DFT results

orthorhombic ordered CsPbI2Cl0.5Br0.5 (space group Amm2) by HSE (remark: doubtful: it includes the strain energy of another functional's geometry) → mixing energy relative to Cs2Pb2Cl5Br and Cs2Pb2I5Br in the Amm2 structure 7.115 meV/atom